Compound, System, Theory, Remark, Result
amorphous In2O3, "In atom (bonded to 6 O at 2.09 to 2.46 Å), defect-free, quenched sample 7", r²SCAN, "such values missed their lab check, which had only other elements; a learned potential made the glass", quadrupole coupling C_Q of ¹¹⁵In -100 MHz; field-gradient asymmetry η 0.08
amorphous In-Ga-Zn-O (In:Ga:Zn = 10:1:1), "In atom (bonded to 5 O at 2.00 to 2.31 Å), defect-free, quenched sample 7", HSE06 on r2SCAN geometries, "such values missed their lab check, which had only other elements; a learned potential made the glass", quadrupole coupling C_Q of ¹¹⁵In -371 MHz